Calculated properties

Formula & Space group & Functional & Formation energy [eV atom⁻¹] \\
\hline
ZrRh6Ga5 & Cmmm & DFT (r2SCAN) & -0.79 \\
Sn$_{6}$Fe$_{6}$Ho & No. 71 & DFT (r2SCAN) & -0.08 \\
La$_{4}$GaGe$_{2}$ & I$\bar{4}$2d & DFT (r2SCAN) & -0.80 \\
C$_{26}$H$_{34}$N$_{4}$O$_{10}$ & P$\bar{1}$ & r²SCAN+rVV10 & -0.39 \\
Np$_{3}$As$_{4}$ & I$\bar{4}$3d & DFT (r2SCAN) & -1.17 \\
Sr$_{2}$RhZnN & P4/mmm & DFT (r2SCAN) & -0.48 \\
In2CrWO8 & Cmmm & r²SCAN+U & -1.99 \\
Cs$_{2}$S$_{2}$O$_{7}$ & C2/c & DFT (r2SCAN) & -1.80 \\